Computed values

When C14H12N2O4 (space group P-1) is calculated with r2SCAN+rVV10, the N 2p electron count per atom (filled states) is 3.6 and the barycentre of the filled part of the N 2p band referenced to the valence band edge E$_{v}$ is -2.92 eV.
When CsNa2Bi (space group Pmmn) is calculated with r2SCAN+rVV10, the Cs 5p electron count per atom (filled states) is 6.0, the barycentre of the filled part of the Cs 5p band referenced to the valence band edge E$_{v}$ is -9.66 eV, the Bi 6s electron count per atom (filled states) is 1.8, the barycentre of the filled part of the Bi 6s band referenced to the valence band edge E$_{v}$ is -9.30 eV, the Bi 6p electron count per atom (filled states) is 4.7 and the barycentre of the filled part of the Bi 6p band referenced to the valence band edge E$_{v}$ is -0.68 eV.
When cubic La$_{3}$Pd$_{3}$Te$_{4}$ (space group I$\bar{4}$3d) is calculated with r2SCAN+rVV10, the La 5d electron count per atom (filled states) is 2.1, the La 5d-band center vs. E$_{F}$ (occupied states) is -3.98 eV, the La 4f electron count per atom (filled states) is 0.2, the La 4f-band center vs. E$_{F}$ (occupied states) is -2.89 eV, the Pd 4d electron count per atom (filled states) is 9.2 and the Pd 4d-band center vs. E$_{F}$ (occupied states) is -4.26 eV.
We ran r²SCAN on trigonal strontium metatantalate (space group P$\bar{3}$1m) and found that its Ta 5d electron count per atom (filled states) is 2.3, its barycentre of the filled part of the Ta 5d band referenced to the valence band edge E$_{v}$ is -3.35 eV, its O 2p electron count per atom (filled states) is 4.9 and its barycentre of the filled part of the O 2p band referenced to the valence band edge E$_{v}$ is -1.83 eV.